DFT results

Crystal; Symmetry; Method; Calculated energy gap [eV]
PbCdOS; #186; HSE06; 2.73